Calculated properties

r²SCAN run on Ni2Al (Cmc21, orthorhombic), pressurized to 2.5 GPa (remark: without LO-TO splitting) finished: top zone-centre optical mode = 379 cm-1
HSE run on scandium digermanide (ScGe2) (Cmcm, orthorhombic), under biaxial strain of +2% in the (001) plane, other dimensions fixed (remark: without LO-TO splitting) finished: top zone-centre optical mode = 262 cm-1
GGA-PBEsol run on SnSi5C6 (Pmm2, orthorhombic) (remark: without LO-TO splitting) finished: top zone-centre optical mode = 881 cm-1
r²SCAN run on InAl6Sb3As4 (C2/m, monoclinic), pressurized to 8 GPa (remark: without LO-TO splitting) finished: top zone-centre optical mode = 309 cm-1
PET-MAD-S 1.6+D3(BJ) (machine-learned potential) run on GaRhF6 (R-3, rhombohedral) (remark: without LO-TO splitting) finished: top zone-centre optical mode = 625 cm-1
GGA-PBEsol run on YW2Si2C (P4/mmm) (remark: without LO-TO splitting) finished: top zone-centre optical mode = 643 cm-1
rVV10 run on HfSTe (P63mc, hexagonal) (remark: without LO-TO splitting) finished: top zone-centre optical mode = 272 cm-1
N12 run on LiRhSSe (R3m, rhombohedral) (remark: without LO-TO splitting) finished: top zone-centre optical mode = 303 cm-1
HSE run on TiMo2 (Cmmm, orthorhombic), constrained to the TiNb2 lattice (remark: without LO-TO splitting) finished: top zone-centre optical mode = 211 cm-1
PET-OMAD-S (machine-learned potential) run on Zr2AgIn (Pmmm, orthorhombic) (remark: without LO-TO splitting) finished: top zone-centre optical mode = 208 cm-1
HSE run on vanadium monoxide (VO) (P4/nmm, tetragonal), +1.5% shear deformation between [100] and [001] (remark: without LO-TO splitting) finished: top zone-centre optical mode = 556 cm-1
PET-MAD-S 1.6 (machine-learned potential) run on GaAuBi2 (R3m) (remark: without LO-TO splitting) finished: top zone-centre optical mode = 176 cm-1